Pb₅SSe₂Te₂ in No. 71 was studied in PET-OMat-S (machine-learned potential), where its minimum optical phonon frequency ω_min at the Γ point (imaginary modes negative) equals -64.27 cm⁻¹. Ga₃In₅Se₆Te₂ in No. 8 was studied in rVV10, where its minimum optical phonon frequency ω_min at the Γ point (imaginary modes negative) equals 31.59 cm⁻¹. Ca₂GeNi₂ in No. 15 was studied in SevenNet-l3i5 (machine-learned potential), where its minimum optical phonon frequency ω_min at the Γ point (imaginary modes negative) equals 92.32 cm⁻¹. Within PBEsol, Ca₈N₄P in No. 216 is found to have a minimum optical phonon frequency ω_min at the Γ point (imaginary modes negative) of 115.8 cm⁻¹. Ba₆CaMg in No. 139 was studied in PBEsol, where its minimum optical phonon frequency ω_min at the Γ point (imaginary modes negative) equals 41.68 cm⁻¹. O₄TiV in No. 109 was studied in PBEsol, where its minimum optical phonon frequency ω_min at the Γ point (imaginary modes negative) equals 107.7 cm⁻¹. Within SevenNet-0 (machine-learned potential), La₂O₃Y in No. 164 is found to have a minimum optical phonon frequency ω_min at the Γ point (imaginary modes negative) of 81.96 cm⁻¹. Within PBEsol, B₆Nb₂Sc in No. 191 is found to have a minimum optical phonon frequency ω_min at the Γ point (imaginary modes negative) of 239.6 cm⁻¹.